InGaZnO4 (R3m) with Ge on 4% of the Zn sites (4.9×10²⁰ cm⁻³), crystal with Ga and Zn in separate layers, periodic array of neutral dopants, at the undoped r2SCAN lattice
functional: r2SCAN
remark: not checked against measurements
mean linear lattice strain if the cell were freed: 0.143 %
lattice strain along c if the cell were freed: 0.231 %
lattice strain perpendicular to c if the cell were freed: 0.099 %
linear lattice strain per dopant density: 2.92 Å³
computed change in the band gap from the dopants' lattice strain alone: -0.019 eV

Si3Ge (P-4m2) with In on 3.12% of the Ge sites (3.8×10²⁰ cm⁻³), ordered alloy, periodic array of neutral dopants, at the undoped r2SCAN lattice
functional: r2SCAN
remark: not checked against measurements
mean linear lattice strain if the cell were freed: 0.126 %
lattice strain along c if the cell were freed: 0.192 %
lattice strain perpendicular to c if the cell were freed: 0.093 %
linear lattice strain per dopant density: 3.34 Å³
computed change in the band gap from the dopants' lattice strain alone: 0.003 eV

3C-SiC crystal (F-43m) with 3.0×10²¹ thallium atoms per cubic centimeter incorporated on 6.25% of its carbon sites, periodic array of neutral dopants, at the undoped r2SCAN lattice
functional: r2SCAN
remark: not checked against measurements
mean linear lattice strain if the cell were freed: 2.305 %
linear lattice strain per dopant density: 7.62 Å³
computed change in the band gap from the dopants' lattice strain alone: 0.045 eV

F-43m GaSb containing 2.7×10²⁰ cm⁻³ of Be_Ga defects (1.56% of Ga sites), periodic array of neutral dopants, at the undoped r2SCAN+rVV10 lattice
functional: r2SCAN
mean linear lattice strain if the cell were freed: -0.145 %
linear lattice strain per dopant density: -5.26 Å³

F-43m GaP containing 3.9×10²⁰ cm⁻³ of Mg_Ga defects (1.56% of Ga sites), periodic array of neutral dopants, at the undoped r2SCAN lattice
functional: r2SCAN
remark: not checked against measurements
mean linear lattice strain if the cell were freed: 0.088 %
linear lattice strain per dopant density: 2.29 Å³
computed change in the band gap from the dopants' lattice strain alone: 0.004 eV

In2O3 (Ia-3) with S on 2.08% of the O sites (9.5×10²⁰ cm⁻³), periodic array of neutral dopants, at the undoped r2SCAN lattice
functional: r2SCAN
remark: not checked against measurements
mean linear lattice strain if the cell were freed: 0.445 %
linear lattice strain per dopant density: 4.66 Å³
computed change in the band gap from the dopants' lattice strain alone: -0.076 eV

α-Ga2O3 (R-3c) with Sb on 3.12% of the Ga sites (1.3×10²¹ cm⁻³), periodic array of neutral dopants, at the undoped r2SCAN lattice
functional: r2SCAN
remark: not checked against measurements
mean linear lattice strain if the cell were freed: 0.504 %
lattice strain along c if the cell were freed: 0.123 %
lattice strain perpendicular to c if the cell were freed: 0.694 %
linear lattice strain per dopant density: 3.89 Å³
computed change in the band gap from the dopants' lattice strain alone: -0.177 eV

molybdenum-doped Zn2SnO4 (P4122) with Mo substituting on 6.25% of Sn sites (7.7×10²⁰ cm⁻³), periodic array of neutral dopants, at the undoped r2SCAN lattice
functional: r2SCAN
remark: not checked against measurements
mean linear lattice strain if the cell were freed: -0.042 %
lattice strain along c if the cell were freed: 0.074 %
lattice strain perpendicular to c if the cell were freed: -0.100 %
linear lattice strain per dopant density: -0.55 Å³
computed change in the band gap from the dopants' lattice strain alone: 0.002 eV

R3m InGaZnO4 with Sc substituted for 6.25% of the Zn atoms (7.7×10²⁰ cm⁻³), crystal with Ga and Zn in separate layers, periodic array of neutral dopants, at the undoped r2SCAN lattice
functional: r2SCAN
remark: not checked against measurements
mean linear lattice strain if the cell were freed: 0.208 %
lattice strain along c if the cell were freed: 0.249 %
lattice strain perpendicular to c if the cell were freed: 0.188 %
linear lattice strain per dopant density: 2.72 Å³
computed change in the band gap from the dopants' lattice strain alone: -0.025 eV

MgZnO2:Mo (space group Pmc2₁) with Mo substituting 12.5% of Zn, [Mo_Zn] = 2.6×10²¹ cm⁻³, ordered alloy, periodic array of neutral dopants, at the undoped r2SCAN lattice, site symmetry m
functional: r2SCAN
remark: not checked against measurements; the host is distorted throughout the cell; another form is close in energy, and other methods may prefer it
mean linear lattice strain if the cell were freed: 0.624 %
lattice strain along a if the cell were freed: 0.395 %
lattice strain along b if the cell were freed: 0.026 %
lattice strain along c if the cell were freed: 1.451 %
linear lattice strain per dopant density: 2.36 Å³
computed change in the band gap from the dopants' lattice strain alone: -0.071 eV

GaAs (F-43m) with Y on 6.25% of the Ga sites (1.4×10²¹ cm⁻³), periodic array of neutral dopants, at the undoped r2SCAN lattice
functional: r2SCAN
mean linear lattice strain if the cell were freed: 0.999 %
linear lattice strain per dopant density: 7.28 Å³

C-doped GaP (F-43m, 6.25% of Ga sites substituted, 1.5×10²¹ cm⁻³), periodic array of neutral dopants, at the undoped r2SCAN lattice
functional: r2SCAN
remark: not checked against measurements
mean linear lattice strain if the cell were freed: -1.076 %
linear lattice strain per dopant density: -6.98 Å³
computed change in the band gap from the dopants' lattice strain alone: -0.054 eV

tin-doped c-SrTiO3 (Pm-3m) (Sn on 6.25% of Ti sites, 1.0×10²¹ Sn atoms per cm³), periodic array of neutral dopants, at the undoped r2SCAN lattice
functional: r2SCAN
remark: not checked against measurements; forms that distort the whole host were lower
mean linear lattice strain if the cell were freed: 0.253 %
linear lattice strain per dopant density: 2.41 Å³
computed change in the band gap from the dopants' lattice strain alone: -0.017 eV

sulfur-doped 2H-MoSe2 (P63/mmc) at a doping level of 3.2×10²⁰ atoms/cm³ (1% Se-site substitution), bulk layered crystal, periodic array of neutral dopants, at the undoped r2SCAN+rVV10 lattice
functional: r2SCAN+rVV10
remark: not checked against measurements
mean linear lattice strain if the cell were freed: -0.037 %
lattice strain along c if the cell were freed: -0.025 %
lattice strain perpendicular to c if the cell were freed: -0.043 %
linear lattice strain per dopant density: -1.15 Å³
computed change in the band gap from the dopants' lattice strain alone: -0.001 eV

Si-doped AlP (F-43m, 6.25% of Al sites substituted, 1.5×10²¹ cm⁻³), periodic array of neutral dopants, at the undoped r2SCAN lattice
functional: r2SCAN
remark: not checked against measurements
mean linear lattice strain if the cell were freed: -0.372 %
linear lattice strain per dopant density: -2.44 Å³
computed change in the band gap from the dopants' lattice strain alone: -0.020 eV